Simulation summary

Q: What does ωB97M-V/SMD//B3LYP-D4 give for the third transition state in the aqueous cleavage of the Si-O bond of Si(OH)3-OH by two HF (3 further explicit waters, etchant at 1 mol/L, its parts already together, associative path; at this point: Si-O breaks)?
A: The Si-O Wiberg bond order (bond to the leaving group) is 0.24, the intrinsic atomic orbital charge on the central Si is 1.96 e and the intrinsic atomic orbital charge on the leaving O is -0.74 e.

Task: estimate the B2GP-PLYP-D3(BJ)//ωB97X-D3(BJ) result for the reaction Fe(C4H6)(CO)3(g) + e⁻ → Fe(C4H6)(CO)2⁻(g) + CO⁺(g) + e⁻ (ligand: butadiene) (remark: not checked against measurements; the double hybrid and the other functionals disagree; spin-contaminated).
Answer: thermochemical threshold energy at 0 K 15.52 eV

Q: What does DD-PBE0 on r2SCAN geometries give for an extra Cu atom in organosilicate glass (SiCOH) with one methyl group to three Si (Fermi level at mid-gap) (remark: not checked against measurements; the glass is a bond-switching model)?
A: The most stable charge state is 1 e.

Q: What does ωB97M-V//ωB97X-D3(BJ) give for the gas-phase reaction RuO4 + Si(CH3)(OSiH3)3 → RuO3(OSi(OSiH3)3)(CH3) (second reactant: a molecular model of a methyl; surface modeled: a low-k organosilicate) (remark: spin-contaminated)?
A: The Eckart tunneling factor at the highest transition state (100 °C) is 1.1, the Eckart tunneling factor at the highest transition state (200 °C) is 1.1, the Eckart tunneling factor at the highest transition state (300 °C) is 1 and the Eckart tunneling factor at the highest transition state (400 °C) is 1.

Task: estimate the DFT (LDA) result for anatase TiO2 with 1 Be for Ti and 2 interstitial H in 8 formula units (lowest arrangement found, stress-free, space group P1, the ideal anatase cell's axes a ≤ b) (remark: the same calculation in PBEsol on the r2SCAN+rVV10 structure missed its lab check).
Answer: optical permittivity along a 6.44, optical permittivity along b 5.95 and optical permittivity along c 5.62

Task: estimate the transition-state theory on ωB97M-V//PBE0-D3(BJ) result for the gas-phase reaction SiHCl3 + HF → SiHFCl2 + HCl (remark: not checked against measurements; the barrier from the reactants' complex may be much higher).
Answer: log10 of the rate per molecule in s⁻¹ under 100 Pa of the co-reactant (200 °C) -8.7, log10 of the rate per molecule in s⁻¹ under 100 Pa of the co-reactant (300 °C) -6.7 and log10 of the rate per molecule in s⁻¹ under 100 Pa of the co-reactant (400 °C) -5.2

Task: estimate the optB88-vdW//rev-vdW-DF2 result for CH3CHC(O)CHCHCHC(ads) → CH2CHC(O)CHCHCHC(ads) + H(ads) on the Rh(111) surface (remark: not checked against measurements).
Answer: reaction energy (each species adsorbed separately) -0.05 eV

Q: What does r2SCAN+rVV10 give for indium and niobium co-doped Hf0.5Zr0.5O2, monoclinic P21/c polymorph, 12.5% and 12.5% of cation sites respectively (zero stress, one Hf12Zr12In4Nb4O64 special quasirandom structure (SQS)) (remark: not checked against measurements)?
A: The energy relative to the polar Pca21 phase is -26.3 meV per formula unit.

Task: estimate the DFT-HSE06 result for substitutional silicon on the oxygen site (Si_O) in monoclinic hafnium dioxide (Wyckoff 4e, first shell of 3 Hf + 1 O, mean neighbour distance 2.19 Å, atoms exchanged with the pure elements) (remark: not checked against measurements).
Answer: formation energy with Fermi level in mid gap 6.48 eV, most stable charge with Fermi level in mid gap 4 e, formation energy with Fermi level at valence band top (charge +4) -4.89 eV, formation energy with Fermi level at valence band top (charge +2) 1.81 eV, formation energy with Fermi level at valence band top (charge 0) 10.41 eV and formation energy with Fermi level at valence band top (charge -2) 19.93 eV

Task: estimate the DFT-r2SCAN result for substitutional potassium on the germanium site (K_Ge) in zincblende GeSi (remark: this charge state isn't settled).
Answer: distance from the K atom to its nearest neighbour, Si (charge -2) 2.77 Å and displacement of the K atom from the lattice site (charge -2) 1.38 Å

Q: What does rev-vdW-DF2//r2SCAN+rVV10 give for bis(cyclopentadienyl)dihydridomolybdenum adsorbed on a full inhibitor layer of bis(dimethylamino)dimethylsilane (bound by SiMe2(NMe2)2 → SiC4H12N* + C2H6N*; 1.1 per nm²), less one molecule per cell, on clean TiN(100) surface (A = 1.78 nm² per cell) (remark: not checked against measurements)?
A: The molecular adsorption energy (negative if bound) is -1.69 eV.

Q: What does a collision-limit estimate on CCSD(T)//PBE0-D3(BJ) give for the gas-phase reaction CdI2 → CdI + I (remark: not checked against measurements)?
A: The log10 of an upper bound on the high-pressure rate constant in s⁻¹ (200 °C) is -13.6, the log10 of an upper bound on the high-pressure rate constant in s⁻¹ (300 °C) is -8.2 and the log10 of an upper bound on the high-pressure rate constant in s⁻¹ (400 °C) is -4.4.

Q: What does ωB97M-V/SMD//B3LYP-D4 give for Si–O bond scission by aqueous HF in the presence of H3O⁺ for the SiH2(OH)–OSiH3 cluster model of hydrogen silsesquioxane (HSQ) (3 extra explicit H2O, [preassociated etchant] = 1 M, associative mechanism) (remark: this method missed its lab check; in ωB97M-V/SMD it lies below a neighboring minimum, so is no barrier from that side)?
A: The Gibbs energy of the second transition state relative to the separated reactants (H transfer, 25 °C) is 39.8 kJ/mol, the Gibbs energy of the third transition state relative to the separated reactants (H transfer, 25 °C) is 42.7 kJ/mol and the Gibbs energy of the fourth transition state relative to the separated reactants (Si-O breaks, 25 °C) is 23.4 kJ/mol.

Q: What does rev-vdW-DF2 on r2SCAN+rVV10 geometries give for one Rh atom on free-standing monolayer 1H-WS2 with O in place of one S of the upper face (remark: not checked against measurements)?
A: The barrier to pass through the sheet from where it lands (from above) is 4.39 eV and the barrier to pass through the sheet from where it lands (from below) is 4.78 eV.

Q: What does RPBE on rescaled rev-vdW-DF2 geometries give for the Cl_Ni defect 4.0 Å beneath the Ni/Si-terminated (111) surface of NiSi (Cl relaxes to an off-site position, axes chosen so that b < a < c) (remark: the same calculation in rev-vdW-DF2 missed its lab check on pure metals; metastable, as a structure with a displaced host atom lies over 1 eV lower)?
A: The substitution energy (Cl taken from gaseous HCl minus ½ H2, Ni returned to ferromagnetic solid Ni) is 5.36 eV.

Q: What does rev-vdW-DF2 give for the decomposition of the NO adsorbate to N and O adatoms on cobalt (0001)?
A: The N-O distance in the transition state (breaking bond) is 1.62 Å, the magnitude of the transition state's imaginary frequency (rigid slab) is 523 cm-1, the net Bader charge on the adsorbate in the transition state is -1.19 e and the zero-point correction to the forward barrier is -0.06 eV.

Q: What does HSE06 on r2SCAN geometries give for an O atom (bonded to 1 In and 2 Ga at 1.84 to 2.05 Å) in amorphous oxide with a metal composition of In:Ga:Zn = 1:1:2 (quenched sample no. 1, free of defects) (remark: such values missed their lab check; a learned potential made the glass)?
A: The quadrupole coupling C_Q of ¹⁷O is 6.06 MHz.

Task: estimate the DFT-r2SCAN result for substitutional Ag on the Pt site at the (111) intrinsic stacking fault in cubic platinum (Pt) [Fm-3m].
Answer: Bader charge of Ag (on the site nearest the fault plane) 0.31 e, distance from Ag to its nearest atom (on the site nearest the fault plane) 2.803 Å, Bader charge of Ag (far from the fault) 0.32 e, distance from Ag to its nearest atom (far from the fault) 2.793 Å and relaxation volume (far from the fault) 1.2 Å³

Q: What does r2SCAN+rVV10 give for (Li, Al)-codoped w-ZnO with Li on 25% and Al on 25% of cation sites (zero stress, one Zn24Li12Al12O48 special quasirandom structure (SQS)) (remark: not checked against measurements)?
A: The electromechanical coupling kt² is 11.5 %.

Task: estimate the DFT-r2SCAN result for an O atom (bonded to 2 Ga and 1 Zn; 3.35 Å from the defect) at interstitial H (charge -1; as a hydroxyl; nearest metals Ga at 2.5 Å, Ga at 2.6 Å, Ga at 2.6 Å, In at 2.7 Å and Ga at 3.4 Å) in amorphous In-Ga-Zn oxide (In:Ga:Zn = 1:2:1) (remark: such values missed their lab check; a learned potential made the glass; metals trap two of the electrons, and in HSE06 such forms are almost never as stable as charge +1; includes a lasting rearrangement of the glass).
Answer: quadrupole coupling C_Q of ¹⁷O -3.67 MHz and field-gradient asymmetry η 0.24

Task: estimate the DFT-r2SCAN result for an O atom (bonded to 1 In and 3 Ga; to 1 In and 2 Ga without the defect; 3.09 Å from the defect) at an O vacancy (charge 0; the missing O was bonded to 2 In and 2 Ga; nearest metals Ga at 1.8 Å, In at 1.8 Å, Ga at 2.2 Å, In at 2.8 Å and Ga at 3.5 Å) in amorphous oxide of In and Ga in the atomic ratio 1:2 (remark: such values missed their lab check; a learned potential made the glass; includes a lasting rearrangement of the glass; the sign means little, as η is near 1).
Answer: quadrupole coupling C_Q of ¹⁷O 2.70 MHz and field-gradient asymmetry η 0.92

Task: estimate the HSE06 on r2SCAN+rVV10 geometries result for Ca-doped polar orthorhombic ZrO2 (Pca2₁) with Ca on 3.12% of cation sites and charge-compensating vacancies on 1.56% of O sites (in-plane cell vectors of the polar phase's (001) plane scaled by -3% biaxial strain, own orientation of lowest energy, one special quasi-random Zr31CaO63 cell) (remark: not checked against measurements).
Answer: energy relative to the polar Pca21 film -56.1 meV per formula unit

Q: What does DFT-r2SCAN give for an O atom (bonded to 4 In; 2.73 Å from the defect) at an O vacancy holding two H (charge 0; as two H on metals; the missing O was bonded to 3 In; nearest metals In at 2.0 Å, In at 2.2 Å, In at 2.5 Å, Zn at 2.6 Å and In at 3.6 Å) in amorphous oxide with a metal composition of In:Ga:Zn = 3:1:1 (remark: such values missed their lab check; a learned potential made the glass)?
A: The quadrupole coupling C_Q of ¹⁷O is -2.15 MHz and the field-gradient asymmetry η is 0.79.

Q: What does scalar-relativistic r2SCAN give for a neutral Mg atom interacting with a neutral Ba atom in vacuum (lowest state identified, spin-unrestricted SCF) (remark: spin-contaminated, so the true ground state's may differ)?
A: The net number of unpaired spins (0.7 Å apart) is 2, the net number of unpaired spins (1.1 Å apart) is 2 and the net number of unpaired spins (3.5 Å apart) is 0.00.

Q: What does RPBE on r2SCAN+rVV10 geometries give for one Co atom on free-standing pristine monolayer 1H-WS2 (remark: not checked against measurements)?
A: The barrier to pass through the sheet from where it lands is 3.36 eV.

Task: estimate the r2SCAN on r2SCAN+rVV10 geometries result for one CO molecule in hydrogenated amorphous carbon (a-C:H) with 36% H (modelled as C96H54) (at one cell's bottleneck, centred 1.75 Å from the nearest atom of the undisturbed glass, closest contact O to H 1.78 Å) (remark: not checked against measurements; the glass is a bond-switching model; for the intact gas, which may also react with the glass).
Answer: barrier to permeation (highest point of the easiest path through the glass, relative to the free gas) 2.18 eV and barrier to diffusion (highest point of the easiest path through the glass, relative to the lowest site) 2.25 eV

Task: estimate the HISS result for H interstitial in 1:3:6 (In:Ga:Zn) amorphous In-Ga-Zn oxide (mean across sites) (remark: a learned potential made the glass; not checked against measurements; some of its traps are shallow in r2SCAN, and may ionise in a larger cell).
Answer: transition level below conduction band (+1/-1) -0.12 eV and transition level below conduction band (+1/-1, after any downhill hop at each charge) -0.12 eV

Task: estimate the harmonic transition-state theory on optB88-vdW//rev-vdW-DF2 result for Mo(OH)* → MoO* + H* on the Si-terminated (10-11) surface of hexagonal MoSi2 (remark: the same calculation in rev-vdW-DF2 missed its lab check on barriers).
Answer: log10 of the forward rate constant in s⁻¹ (200 °C) 3.7, log10 of the forward rate constant in s⁻¹ (300 °C) 5.2, log10 of the forward rate constant in s⁻¹ (400 °C) 6.2 and log10 of the backward rate constant in s⁻¹ (300 °C, per site at unit coverages) 1.0

Task: estimate the B2GP-PLYP-D3(BJ)//ωB97X-D3(BJ) result for the gas-phase ion-pair process e⁻ + RuF3(OH) → RuF3⁺ + OH⁻ + e⁻ (remark: not checked against measurements; a ground state's spin is unsure).
Answer: thermochemical threshold energy at 0 K 11.61 eV

Task: estimate the DFT (LDA) result for tetragonal (P42/nmc) Hf0.5Zr0.5O2:Sr with Sr at a cation-site fraction of 3.12% and compensating V_O at an O-site fraction of 1.56% (in-plane cell vectors of the polar phase's (111) plane scaled by 0% biaxial strain, own orientation of lowest energy, one special quasi-random Zr16Hf15SrO63 cell) (remark: the same calculation in r2SCAN+rVV10 missed its lab check).
Answer: mean static permittivity (at fixed strain) 42.5, static permittivity normal to the film (at fixed strain, with its fourfold axis at about 55° to the film's normal) 44.1, lowest principal static permittivity (at fixed strain) 21.7, middle principal static permittivity (at fixed strain) 50.2 and highest principal static permittivity (at fixed strain) 55.5

Task: estimate the HSE06 (partly with r2SCAN force constants) + T-matrix and Boltzmann transport result for substitutional tungsten on the boron site (W_B) in zincblende boron phosphide [F-43m] (charge state +1, 2 unpaired electrons, free-carrier scattering neglected) (remark: the same calculation in r2SCAN missed its lab check on dopants that give free carriers; leaves out scattering by the defect's spin or reorientation; from a small supercell, whose images affect the defect strongly).
Answer: threshold defect concentration (lowering the lattice thermal conductivity at 300 K by 10%) 1.1e+18 cm⁻³ and threshold defect concentration (lowering the lattice thermal conductivity at 300 K by 50%) 1.7e+19 cm⁻³

Task: estimate the scalar-relativistic LDA result for an isolated pair of neutral W and Pb atoms (lowest electronic state found, classical scattering by the repulsive part of the potential, by centre-of-mass energy) (remark: not checked against measurements).
Answer: momentum-transfer cross section (at 100 eV) 5.91 Å², momentum-transfer cross section (at 300 eV) 3.89 Å², momentum-transfer cross section (at 1000 eV) 2.29 Å² and momentum-transfer cross section (at 3000 eV) 1.34 Å²